Simulation summary

GGA-PBE gives Cs$_2$AuTaSe$_4$ (space group Fddd) a magnetization M of 0.00 Bohr magnetons per atom.

HSE06 hybrid DFT gives CeSnPN (space group R$\bar{3}$m) a computed bandgap of 0.76 eV.

GGA-PBE gives La$_2$Be$_2$O$_5$ (space group C2/c) a formation energy from the elements of -2.93 eV per atom.

HSE06 hybrid DFT predicts that NaTcO(PO$_4$) (space group C2/c) has a formation energy from the elements of -2.06 eV per atom.

HSE06 hybrid DFT predicts that Zn(OH)2 (space group Cm) has a computed lowest direct bandgap of 4.71 eV.

r2SCAN meta-GGA gives Fe2NiP (space group I-4) a largest atomic magnetic moment of 2.66 μB, a net magnetization of 1.27 T, a magnitude of the spin polarisation P at the Fermi energy of 38 % and an energetic preference for ferromagnetism over the lowest-lying alternative ordering of 62 meV per magnetic atom.

r2SCAN meta-GGA predicts that LuU$_4$N$_5$ (space group I4/mmm) (remark: the magnetic order is undecided) has a largest atomic magnetic moment of 1.52 μB, a net magnetization of 0.00 T, a magnitude of the spin polarisation P at the Fermi energy of 0.0 % and an energetic preference for ferromagnetism over the lowest-lying alternative ordering of -3.8 meV per magnetic atom.

r2SCAN meta-GGA predicts that Ca$_3$GdSbTe$_3$ (space group Pm$\bar{3}$m) has a ρ of 5.08 g/cm³, a signed distance to the hull of all other phases (positive above) of 155 meV per atom, an energy of cohesion of 4.08 eV per atom and a total density of states (TDOS) at E$_F$ of 0.20 per eV per atom.